formula & symmetry & case & functional & remark & result \\
\hline
zinc blende SiGe & F4̄3m, #216 & interstitial H atom next to a Ge-site vacancy, alloy with ordered site occupancy & DFT-HSE06 & v_Ge–H_i(0) can rearrange into a lower defect; v_Ge–H_i(-1) can rearrange into a lower defect & acceptor level (0/−) above E_v 0.45 eV; acceptor level (0/−) below E_c 0.65 eV \\
alpha-Al₂O₃ & R3̄c, #167 & substitutional Hf impurity at the Al site & PBE0 & - & donor level (+/0) above E_v 7.17 eV; acceptor level (0/−) above E_v 7.82 eV \\
GaAlTe₃ & Cc, #9 & interstitial H atom & r2SCAN+rVV10 with HSE06 band edges & - & transition level (+/−) above E_v 0.71 eV; transition level (+/−) below E_c 0.69 eV \\
α-quartz SiO2 & P3221 & Hf on Si's site next to Hf on Si's site & PBE0 & - & donor level (+/0) above E_v 0.98 eV; acceptor level (0/−) above E_v 7.51 eV \\
HgCdS₂ & Pna2₁, #33 & substitutional N impurity at the S site, 4a (0.08, 0.62, 0.63) & r2SCAN+rVV10 with HSE06 band edges & - & triple donor level (3+/2+) above E_v 0.36 eV; triple donor level (3+/2+) below E_c 0.97 eV \\
m-ZrO₂ & - & substitutional C impurity at the O site & PBE0 & - & transition level (3+/2−) above E_v 3.34 eV \\
Sr₅Al₂Sb₆ & Pnma, #62 & interstitial H atom & r2SCAN+rVV10 with HSE06 band edges & further charges may be stable & transition level (+/−) above E_v 0.37 eV; transition level (+/−) below E_c 0.92 eV \\
ScAl₇N₈ & Cm, #8 & interstitial H atom & DD-RSH-CAM & - & transition level (+/−) above E_v 3.95 eV; transition level (+/−) below E_c 2.11 eV \\
AgAlO₂ & Pna2₁, #33 & O self-interstitial & DFT-HSE06 & - & double acceptor level (−/2−) above E_v 2.13 eV; double acceptor level (−/2−) below E_c 0.26 eV \\
BaAl₄O₇ & Pmn2₁, #31 & O self-interstitial & DFT-HSE06 & - & donor level (+/0) above E_v 0.80 eV; donor level (+/0) below E_c 5.26 eV; transition level (0/2−) above E_v 2.63 eV; transition level (0/2−) below E_c 3.43 eV \\
AgIn₂SbTe₂ & Cmc2₁, #36 & Ag-site vacancy & DFT-HSE06 & - & acceptor level (0/−) above E_v 0.07 eV; acceptor level (0/−) below E_c 0.40 eV \\
double perovskite Sr₂SmSbO₆ & - & substitutional Mg impurity at the Sm site & r2SCAN with HSE06 band edges & 4f levels left out & acceptor level (0/−) above E_v 1.14 eV; acceptor level (0/−) below E_c 4.49 eV \\
β-Si3N4 & P63/m & Mg on Si's site next to a vacancy of N & PBE0 & - & transition level (+/−) above E_v 1.69 eV; double acceptor level (−/2−) above E_v 4.74 eV; triple acceptor level (2−/3−) above E_v 5.28 eV \\
beta-TeO₃ & - & substitutional Ni impurity at the Te site & DD-RSH-CAM & - & triple donor level (3+/2+) above E_v 1.11 eV; triple donor level (3+/2+) below E_c 2.96 eV; transition level (2+/−) above E_v 2.50 eV; transition level (2+/−) below E_c 1.57 eV; transition level (3−/4−) above E_v 3.71 eV; transition level (3−/4−) below E_c 0.35 eV \\
Zn3Se2S & Cc & S on Zn's site, site 4a at 0.02 0.42 0.01 & DD-RSH-CAM & - & double donor level (2+/+) above E_v 0.37 eV; double donor level (2+/+) below E_c 2.94 eV; donor level (+/0) above E_v 0.80 eV; donor level (+/0) below E_c 2.51 eV; acceptor level (0/−) above E_v 2.02 eV; acceptor level (0/−) below E_c 1.30 eV \\
B-type Y₂O₃ & - & substitutional Zr impurity at the Y site, lattice site 4i, frac. coords [0.47, 0, 0.19] & r2SCAN with HSE06 band edges & further charges may be stable & donor level (+/0) above E_v 4.61 eV; donor level (+/0) below E_c 0.99 eV \\
β-SiC & - & substitutional Co impurity at the Si site & DFT-HSE06 & - & donor level (+/0) above E_v 1.02 eV; donor level (+/0) below E_c 1.21 eV; acceptor level (0/−) above E_v 1.40 eV; acceptor level (0/−) below E_c 0.83 eV; double acceptor level (−/2−) above E_v 1.89 eV; double acceptor level (−/2−) below E_c 0.34 eV \\
zircon-type HfSiO₄ & - & interstitial H atom next to a Hf-site vacancy & DFT-r2SCAN & the host may rearrange around v_Hf–H_i(+1) & transition level (+/−) above E_v 0.48 eV \\
MgIn₂SnAs₄ & I4̄2m, #121 & In on the Mg site & DD-RSH-CAM & - & donor level (+/0) above E_v 1.04 eV; donor level (+/0) below E_c 0.00 eV \\
Ga5P3Se3 & Pmm2 & Se vacancy, site 1b at 0 0.5 0.26 & DD-RSH-CAM & - & transition level (2+/0) above E_v 0.08 eV; transition level (2+/0) below E_c 1.73 eV; acceptor level (0/−) above E_v 1.28 eV; acceptor level (0/−) below E_c 0.52 eV; double acceptor level (−/2−) above E_v 1.69 eV; double acceptor level (−/2−) below E_c 0.11 eV \\
Bi₂MgO₄ & C2/m, #12 & Mg self-interstitial & r2SCAN with HSE06 band edges & further charges may be stable & double donor level (2+/+) above E_v 2.70 eV; double donor level (2+/+) below E_c 0.53 eV; donor level (+/0) above E_v 3.09 eV; donor level (+/0) below E_c 0.14 eV \\
SbSiTe₃ & R3̄, #148 & substitutional O impurity at the Te site & r2SCAN+rVV10 with HSE06 band edges & - & acceptor level (0/−) above E_v 0.68 eV; acceptor level (0/−) below E_c 0.24 eV \\
Ca₂TiO₄ & Pnma, #62 & substitutional La impurity at the Ca site, 4c lattice site at (0.22, 0.25, 0.49) in reduced coordinates & DFT-HSE06 & further charges may be stable & donor level (+/0) above E_v 5.08 eV; donor level (+/0) below E_c 0.75 eV \\
Mg3BiN & Pm-3m & Li on Mg's site & DFT-HSE06 & - & acceptor level (0/−) above E_v 0.00 eV; acceptor level (0/−) below E_c 1.26 eV \\